Computed values

## Hf2TaSe4Te2 (P3m1), -0.5% uniaxial strain along [1-100]
r2SCAN+D3(BJ) results
remark: without LO-TO splitting
highest zone-center phonon frequency: 234 cm⁻¹

## wurtzite zinc telluride (P6$_{3}$mc), +2.4% (10$\bar{1}$0) biaxial strain, out-of-plane dimension fixed
AM05+U results
remark: doubtful
mean electronic relative permittivity: 8.395
long-wavelength refractive index (mean over directions): 2.897
experiment: unstrained ZnTe (F-43m): electronic permittivity = 7.4; unstrained ZnTe (zincblende, F-43m): refractive index = 3.06 (single crystal, at 589 nm, 298 K)